Computed values

According to HSE06, Os2Si2Y (I4/mmm, #139) has a N(E) within ~0.2 eV of EF of 0.451 states/eV per atom. According to r²SCAN, the (0001) surface of InSn3 (P63/mmc) (5.5 Å film) (remark: doubtful) has a N(E) within ~0.2 eV of EF of 0.427 states/eV per atom. According to PBEsol, the (001) facet of Al3Mo5 (I4/mcm, #140) (slab thickness = 8.8 Å) has a N(E) within ~0.2 eV of EF of 0.724 states/eV per atom. At the HSE06 level, the (111) facet of Ag2BPd6 (Fm-3m, #225) (slab thickness = 4.6 Å) (remark: doubtful) shows a N(E) within ~0.2 eV of EF of 0.339 states/eV per atom. According to HSE06, the (100) facet of CrGa3Ti4 (I4/mmm, #139) (slab thickness = 10.7 Å) has a N(E) within ~0.2 eV of EF of 0.477 states/eV per atom. According to LDA, the (101) facet of AlMn2 (I4/mmm, #139) (slab thickness = 10.5 Å) (remark: doubtful) has a N(E) within ~0.2 eV of EF of 1.244 states/eV per atom. According to HSE06, the (001) facet of La4ScY4 (I4/mmm, #139) (slab thickness = 7.6 Å) has a N(E) within ~0.2 eV of EF of 1.503 states/eV per atom. At the LDA level, a sheet of W2ReS5Se (Cm) (2 layers) shows a N(E) within ~0.2 eV of EF of 0.439 states/eV per atom. According to HSE06, the (100) surface of In5Sn2Bi4 (P2/m) (8.3 Å film) has a N(E) within ~0.2 eV of EF of 0.413 states/eV per atom. At the r²SCAN level, the (100) facet of Mo2Nb6Ta (C2/m, #12) (slab thickness = 9.7 Å) shows a N(E) within ~0.2 eV of EF of 0.935 states/eV per atom. According to HISS, the (311) surface of TaW (Fd-3m) (3.9 Å film) has a N(E) within ~0.2 eV of EF of 0.862 states/eV per atom. According to vdW-DF2, LuAuIn (P-62m) has a N(E) within ~0.2 eV of EF of 0.321 states/eV per atom. According to LDA, a freestanding sheet of brucite-type CoH2O2 (1-layer slab) has a N(E) within ~0.2 eV of EF of 0.843 states/eV per atom, an electron spin polarization in an energy window around EF of -99.69 % and a max. atomic spin moment ms of 2.520 μ_B. At the PBEsol level, the (110) facet of Au3GaMg4 (P4/mmm, #123) (slab thickness = 11.6 Å) shows a N(E) within ~0.2 eV of EF of 0.350 states/eV per atom. At the AM05 level, a slab cut parallel to the (111) plane of Sn3Y (≈11-Å-thick layer) (remark: doubtful) shows a N(E) within ~0.2 eV of EF of 0.641 states/eV per atom. According to HSE12s, the (100) facet of FePt4 (I4/m, #87) (slab thickness = 6.1 Å) has a N(E) within ~0.2 eV of EF of 0.446 states/eV per atom, an electron spin polarization in an energy window around EF of -11.87 % and a max. atomic spin moment ms of 3.900 μ_B.